compound  symmetry  case  functional  remark  result
a-Si:H with 10 at.% H (H12Si108 model)  -  reaction Si-Si + HCl → Si-Cl + H-Si of one molecule with one Si-Si bond, at one 2.29 Å bond selected for its low-energy transition state, attacked Si coordinated to 4 Si, leaving Si to 4 Si at 62°, 111° and 138° to that bond  r²SCAN on r²SCAN+rVV10 geometries  barely checked against measurements; a learned potential made the glass; some cells of the glass have a lower form; probably about 0.2 eV too low, to judge by coupled cluster on molecules; the attacked bond doesn't fully break  transition-state energy (relative to the free gas and the empty glass) 0.22 eV
pristine AlN (10-10) facet  -  C atom (bonded to H, 2 C and Ru; one of 5 alike) of adsorbed RuCp2 (with a ligand detached from its metal), coverage 1.08 × 10¹⁴ cm⁻²  r²SCAN on r²SCAN+rVV10 geometries  partly dissociated, with a bond stretched by over 18%  Bader charge of C (ground state) -0.05 e; Bader charge of C (with the core hole, counting its charge) -1.18 e; adsorbate's gain of Bader electrons with the core hole (which overstates the charge transfer) 0.33; range of the initial-state C 1s shifts over the like atoms (highest less lowest) 0.23 eV
monoclinic zirconium oxide  -  (C_O–Mg_Zr) defect complex, charge 0, spin 1, on the O site with 3 Zr at a mean 2.09 Å, about C1 symmetry, nucleus: Zr with 6 O at 2.04 to 2.32 Å and 1 C at 2.52 Å, 2.52 Å from the atom with the most spin  PBEsol on HSE06 geometries  the isotropic part lacks core polarization  axial ⁹¹Zr hyperfine coupling b (A∥ = a + 2b) -5.09 MHz
a layer of atomic O on the stepped Rh(211) surface  -  5.6 O atoms/nm²  RPBE on rescaled rev-vdW-DF2 geometries  the same calculation in rev-vdW-DF2 missed its lab check on pure metals  mean adsorption energy per O atom (O taken from gaseous H2O minus H2, negative if exothermic) 0.67 eV
substitutional aluminum (Al_Zr) near the interface in an amorphous ZrO2-on-Al2O3 stack, both layers amorphous  -  0.7 Å deep in the a-ZrO2 layer measured from interface 1, bonded to 7 O  TASK  one site in one model; shallow levels aren't counted; includes a wider rearrangement of the stack  stable charge with the Fermi level at the VBM of amorphous ZrO2 1 e; stable charge with the Fermi level at the CBM of amorphous ZrO2 -1 e
Au_Si–H complex near the Si(001)/Si4O5N2 interface  -  at a depth of 3.4 Å in the Si from interface 1  TASK  one site in one model; one charge is only metastable; not checked against measurements  transition level above valence band of Si (+1/0) -0.22 eV; transition level above valence band of Si (-1/-2) 1.09 eV
the gas-phase reaction HfCp2Cl2 + HOSiH2OSiH2OH → Hf(OSiH2OSiH2OH)CpCl2 + CpH  -  second reactant: a molecular model of a pair of neighbouring silanols; surface modeled: silica  ωB97X-D3(BJ)  the new group bends back onto the metal, which a surface may not allow  Hf-O distance (new bond in the first product) 1.97 Å; Hf-O Mayer bond order (new bond in the first product) 0.94; Hirshfeld charge on the Hf in the first product 0.62 e
rearranged form of fluorinated wurtzite ZnO(10-10), with F  -  recoil ejection of Zn from the surface, kick along the outward normal to the Zn atom, which has 4 Zn-F and 1 Zn-O bonds to the surface and lies 1.34 Å below the highest atom, 1.34 nm² cell at 0 K  HSE06 on r²SCAN geometries  not checked against measurements  frozen-atom removal energy (to take neutral Zn far away with every atom frozen) 9.44 eV
titanium disilicide  Fddd  (B_i–V_Ti) defect complex, in a hole beside the vacant site, with a the shortest axis and c the longest  r²SCAN  not checked against measurements  formation energy relative to that of off-center B on Ti's site -1.01 eV; formation energy relative to that of B's most stable site (extreme Ti-rich limit, where a native defect costs no energy) 3.77 eV; formation energy relative to that of B's most stable site (extreme Si-rich limit, where a native defect costs no energy) 0.11 eV; formation energy relative to that of B's most stable site (chemical potentials midway between their two extremes) 1.94 eV
bare NiSi (010) substrate (Pnma axes, b < a, c)  -  Zn atom (bonded to 2 C, and to 2 Ni and Si of the surface) of intact adsorbed ZnEt2, coverage 0.44 × 10¹⁴ cm⁻²  PBEsol ΔSCF on r²SCAN+rVV10 geometries  not checked against measurements; the thin slab distorts; the surface is metastable, as it has a lower form; at best metastable, as a reacted form is lower  core-level Zn 2p3/2 binding-energy shift (relative to Zn bonded to 2 C in gaseous ZnEt2, after adding the adsorbate-free surface's work function) -2.23 eV
vanadium mononitride  P-6m2  K diffusion by exchange with a vacancy, at a V lattice site with a paired V vacancy, rich limits bounded by the pure elements or by spontaneously forming vacancies, no competing compounds included  RPBE on r²SCAN geometries  the same calculation in r2SCAN missed its lab check; a structure wasn't relaxed in its final electronic state; diffusion in real samples may be far faster  activation energy of diffusion with equilibrium vacancies (V-rich) 5.66 eV; activation energy of diffusion with equilibrium vacancies (N-rich) 3.71 eV
Ge(100)-(2×1), with one OH and one H on each dimer, and every OH on the same side of the row  -  F atom (bonded to Ge of the surface; one of 2 alike) of reacted F2 (split into 2 × F (on Ge)), coverage 0.78 per nm²  r²SCAN ΔSCF on r²SCAN+rVV10 geometries  not checked against measurements; other products may be lower  core-level F 1s binding-energy shift (relative to F bonded to F in gaseous F2) -7.62 eV; initial-state part of the F 1s shift (relative to F bonded to F in gaseous F2) -4.03 eV; final-state (screening) part of the F 1s shift (relative to F bonded to F in gaseous F2) -3.59 eV